Simulation summary

1. monoclinic HfO2, Ti_Hf, charge +1, spin 1/2, about C1 symmetry, nucleus: Ti with 7 O at 1.88 to 2.24 Å, part of the defect, 2.07 Å from the atom with the most spin: PBEsol on HSE06 geometries (remark: transition-metal guests' couplings missed their lab check; much of the isotropic part may be the PAW potential's error; the orbital term is left out, and may be large) isotropic hyperfine parameter a for ⁴⁷Ti 2.01 MHz
2. beta-Si3N4, Vac_N–Ti_Si center, charge -2, spin 1/2, on the N site with 3 Si at a mean 1.74 Å, about Cs symmetry, nucleus: Ti with 3 N at 2.00 to 2.02 Å, part of the defect and with the most spin: r2SCAN on HSE06 geometries (remark: transition-metal guests' couplings missed their lab check; much of the isotropic part may be the PAW potential's error; the orbital term is left out, and may be large; in a test radical the isotropic part was over 25% off the all-electron value) isotropic hyperfine parameter a for ⁴⁷Ti 8.01 MHz
3. rutile TiO2, H_i, charge 0, spin 1/2, about C1 symmetry, nucleus: Ti with 6 O at 1.97 to 2.12 Å, with the most spin: DD-PBE0 on HSE06 geometries (remark: hardly checked against measurements for such a metal; much of the isotropic part may be the PAW potential's error; the orbital term is left out, and may be large) isotropic hyperfine parameter a for ⁴⁷Ti 25.1 MHz
4. Si2N2O (space group Cmc21), Ti on Si's site, charge -1, spin 1/2, about C1 symmetry, nucleus: Ti with 1 O at 1.84 Å and 3 N at 1.95 to 1.97 Å, part of the defect and with the most spin: HSE (remark: transition-metal guests' couplings missed their lab check; much of the isotropic part may be the PAW potential's error; the orbital term is left out, and may be large) isotropic hyperfine parameter a for ⁴⁷Ti 35.5 MHz